Calculated properties

the CCCHO adsorbate on Mo(110) was studied in rev-vdW-DF2, where its minimum adsorbate–surface C–Mo distance equals 2.01 angstrom, its minimum adsorbate–surface O–Mo distance equals 2.14 angstrom, its longest intra-adsorbate C-C bond length equals 1.42 angstrom, its internal C-H bond length of the adsorbate equals 1.10 angstrom and its internal C-O bond length of the adsorbate equals 1.39 angstrom. Within vdW-DF2, 1,3-dimethylimidazol-2-ylidene adsorbed on bare β-Mo2N(001) (non-dissociative adsorption, θ = 0.69 nm⁻²) (remark: the surface is metastable, as it has a lower form) is found to have a shortest C-Mo bond length between adsorbate and surface of 2.07 angstrom.